{"formula": "rhombohedral MgZnO2", "sg": "R-3m", "xc": "r2SCAN meta-GGA", "energy relative to the Cm phase [meV/atom]": -4.01}